DFT results

r²SCAN run on tetragonal GaNaFr₂Cl₅F (space group No. 107), [110]–[001] shear strain: +3.6% (remark: without LO-TO splitting) finished: top zone-centre optical mode = 453 cm^-1
PET-OMat-S (machine-learned potential) run on tetragonal AlCu₂Sc₃ (space group No. 123) (remark: without LO-TO splitting) finished: top zone-centre optical mode = 277 cm^-1
r²SCAN run on rhombohedral InKO₂ (space group No. 166) (remark: without LO-TO splitting) finished: top zone-centre optical mode = 488 cm^-1
PBEsol run on monoclinic Cu₂MgGeSe₃Te (space group No. 8) (remark: without LO-TO splitting) finished: top zone-centre optical mode = 280 cm^-1